hybrid DFT (HSE06) gives La2PbSnO6 [R-3] a calculated E$_g$ of 3.39 eV.
PET-MAD-S 1.6 (machine-learned potential) gives CaAuN [P42/mmc] an E$_{form}$ of -0.52 eV/atom.
hybrid DFT (HSE06) gives Al$_4$NiCuRh$_6$ [#139] (-0.75% equibiaxial strain in (100)) a density of states within about 0.4 eV of the Fermi energy of 0.278 states/eV per atom, a spin polarization near the Fermi level of -6.98 %, a maximum local spin moment of 1.387 μB, an E$_{strained}$ − E$_{unstrained}$ of 1.776 meV/atom and an average in-plane normal stress (+ tensile, − compressive) of -3.040 GPa.
DFT-PBEsol predicts that Y$_2$SH$_4$ [#166] has a min. optical phonon freq. at Γ (imag. as negative) of 116.8 cm-1.
evGW0@r²SCAN gives kesterite SnZnCu$_2$S$_4$ (+1% uniaxial deformation along [001]) a calculated E$_g$ of 1.02 eV.
r²SCAN50 predicts that NiGeO3 [R3c] (remark: not the ground state) has a calculated E$_g$ of 7.70 eV.
DFT (r2SCAN) gives Li$_3$HF$_2$ [#71] a D$_{calc}$ of 2.066 g/cm^3, an average nearest-neighbour interatomic distance of 1.992 angstrom, a lattice parameter a of 2.824 angstrom, a unit-cell edge length b of 4.006 angstrom, a lattice parameter c of 8.500 angstrom and an average of the 6 shortest interatomic distances from the Li site of 2.001 angstrom.
r²SCAN+D3(BJ) predicts that ScRhBr$_6$ [#5] has a V/N of 28.0 Å^3/atom.